Computed values

Q: What does r2SCAN give for GaInSTe2 (Cc) (ε_biax = -1.5% in the (001) plane) (remark: without LO-TO splitting)?
A: The highest Γ-point phonon frequency is 372 cm^-1.

Task: estimate the rVV10 result for ZrIn2N2 (R-3m).
Answer: effective mass of electrons 2.04 m₀

Task: estimate the r2SCAN result for Cd2CaK2Te4 (C2/m).
Answer: ΔE_f -1.1 eV/atom

Q: What does HSE06 give for MoW4Nb (C2/m) (under 2 GPa)?
A: The calculated bandgap is 0.0 eV.

Task: estimate the LDA result for ordered Mg1.5Cd0.5OS (C2) (at the lattice parameters of Mg3ZnO2S2).
Answer: calculated bandgap 1.9 eV

Q: What does N12 give for Cd2MgO3 (P-3m1) (+1.5% (0001) biaxial strain, out-of-plane dimension fixed)?
A: The strain energy E_s is 4.588 meV per atom and the average in-plane stress (tensile positive) is 4.504 GPa.

Task: estimate the PBEsol result for Ta3Ti3C4Si2 (P3m1).
Answer: electronic DOS in a window of about ±0.4 eV centered on the Fermi energy 0.351 states/eV per atom, modulus of rigidity (Hill average) 139.5 GPa, Young's modulus (Voigt–Reuss–Hill average) 347.0 GPa, second-order elastic constant C11 383.9 GPa, second-order elastic constant C12 117.5 GPa and second-order elastic constant C13 168.3 GPa

Task: estimate the vdW-DF3-opt1 result for AuAgBaF6 (C2) (remark: doubtful: the gap is so narrow that the bands may be inverted).
Answer: hole effective mass (harmonic mean over directions) 1.454 m₀